Simulation summary

Within r2SCAN+U, Cs4NaPu3O12 (space group I4/m) is found to have a magnetization M of 0.25 μB per atom. W2Co9Ni (space group P4/mmm) was studied in r²SCAN, where its magnetization M equals 0.00 μB per atom. Li₂CoP₄O₁₂ (space group C2/c, no. 15) was studied in r2SCAN+U, where its magnetization M equals 0.16 μB per atom. FeCoGaAl (space group I4̄m2, no. 119) was studied in r²SCAN, where its magnetization M equals 0.00 μB per atom. CsSr(CO₃)₂ (space group C2/c, no. 15) was studied in r²SCAN, where its magnetization M equals 0.10 μB per atom. K₂Mn₃O₇ (space group P1̄, no. 2) was studied in r2SCAN+U, where its magnetization M equals 0.75 μB per atom. Within r²SCAN, LaMn₁₂C₆ (space group R3̄m, no. 166) is found to have a magnetization M of 0.26 μB per atom. Within r²SCAN, V2MoCo9 (space group P4/mmm) is found to have a magnetization M of 0.39 μB per atom. Cs₂LiAmAt₆ (space group Fm3̄m, no. 225) was studied in r2SCAN+rVV10, where its magnetization M equals 0.00 μB per atom. SrMg₂TcN₄ (space group Pmn2₁, no. 31) was studied in r²SCAN, where its magnetization M equals 0.00 μB per atom. Within r²SCAN, Fe₃CuSb₁₂ (space group R3̄, no. 148) is found to have a magnetization M of 0.00 μB per atom. ZrNiRu₂B (space group P4/mmm, no. 123) was studied in r²SCAN, where its magnetization M equals 0.18 μB per atom. RbFePaO₅ (space group C2/c, no. 15) was studied in r2SCAN+U, where its magnetization M equals 0.00 μB per atom. Within r²SCAN, RuZn₈ (space group I4/mmm, no. 139) is found to have a magnetization M of 0.00 μB per atom. La₃PuO₈ (space group Cmcm, no. 63) was studied in r²SCAN, where its magnetization M equals 0.00 μB per atom. RbLi₃U₄S₁₂ (space group Im3̄, no. 204) was studied in r²SCAN, where its magnetization M equals 0.00 μB per atom. CsCo₂SbBr₈ (space group R3̄, no. 148) was studied in r2SCAN+U+rVV10, where its magnetization M equals 0.00 μB per atom. Within r²SCAN, Sc₅Mg₅Ag₂ (space group C2/m, no. 12) is found to have a magnetization M of 0.13 μB per atom. Within r2SCAN+U, magnetoplumbite-type SrGa₃Cr₉O₁₉ is found to have a magnetization M of 0.00 μB per atom. CeAgGe (space group P6₃mc, no. 186) was studied in r²SCAN, where its magnetization M equals 0.00 μB per atom. Ba₇ZnBi₂O₂ (space group I4/mmm, no. 139) was studied in r2SCAN+rVV10, where its magnetization M equals 0.17 μB per atom. Within r²SCAN, Pd₃Pt₁₂Zn (space group P4/mmm, no. 123) is found to have a magnetization M of 0.10 μB per atom. Within r2SCAN+U, Ba2Mn2PO3F7 (space group P21/c) is found to have a magnetization M of 0.00 μB per atom. Ni3Si (space group I4/mmm) was studied in r²SCAN, where its magnetization M equals 0.14 μB per atom. Within r²SCAN, Rb₂ThF₇ (space group C2/c, no. 15) is found to have a magnetization M of 0.10 μB per atom. Within r2SCAN+U, SrWF5 (space group C2/c) is found to have a magnetization M of 0.00 μB per atom. Cs₃Ba₂US₆ (space group C2/m, no. 12) was studied in r2SCAN+rVV10, where its magnetization M equals 0.08 μB per atom. Within r2SCAN+U, Cu₂FeO₄ (space group Pm, no. 6) is found to have a magnetization M of 0.00 μB per atom. Within r²SCAN, ScMnCu₄ (space group F4̄3m, no. 216) is found to have a magnetization M of 0.74 μB per atom. Within r²SCAN, Pd₁₄AgZn (space group Amm2, no. 38) is found to have a magnetization M of 0.25 μB per atom. BaGeMoO5 (space group C2/c) was studied in r2SCAN+U, where its magnetization M equals 0.00 μB per atom. CoPd₄Ag (space group P4/mmm, no. 123) was studied in r²SCAN, where its magnetization M equals 0.00 μB per atom.